formula  space group  theory  result
yttrium oxide nitrate hydroxide  P21  r2SCAN  average QTAIM atomic volume of N 5.7 Å^3; average QTAIM atomic volume of H 2.3 Å^3; average QTAIM atomic volume of Y 12.4 Å^3; average QTAIM atomic volume of O 15.2 Å^3
CaPd2Ga3  P6/mmm  r2SCAN  average QTAIM atomic volume of Ca 13.8 Å^3; average QTAIM atomic volume of Pd 20.8 Å^3; average QTAIM atomic volume of Ga 17.2 Å^3
Sc3Pd3In2Sn  Amm2  r2SCAN  average QTAIM atomic volume of Sc 11.7 Å^3; average QTAIM atomic volume of Pd 23.6 Å^3; average QTAIM atomic volume of In 22.2 Å^3; average QTAIM atomic volume of Sn 23.4 Å^3
SrAl3CmO7  Cmm2  r2SCAN  average QTAIM atomic volume of Sr 16.9 Å^3; average QTAIM atomic volume of Al 3.5 Å^3; average QTAIM atomic volume of Cm 17.7 Å^3; average QTAIM atomic volume of O 16.3 Å^3
C9H10CoO9  P-1  r2SCAN+U+rVV10  average QTAIM atomic volume of Co 9.2 Å^3; average QTAIM atomic volume of H 3.1 Å^3; average QTAIM atomic volume of C 8.5 Å^3; average QTAIM atomic volume of O 16.5 Å^3
KAlSb4  Pnma  r2SCAN+rVV10  average QTAIM atomic volume of K 22.8 Å^3; average QTAIM atomic volume of Al 10.2 Å^3; average QTAIM atomic volume of Sb 41.0 Å^3
CoFeAlO4  P41  r2SCAN+U  average QTAIM atomic volume of Co 8.6 Å^3; average QTAIM atomic volume of Fe 9.4 Å^3; average QTAIM atomic volume of Al 3.2 Å^3; average QTAIM atomic volume of O 12.2 Å^3
IrBiSb  P21/c  r2SCAN  average QTAIM atomic volume of Ir 22.1 Å^3; average QTAIM atomic volume of Bi 25.6 Å^3; average QTAIM atomic volume of Sb 23.5 Å^3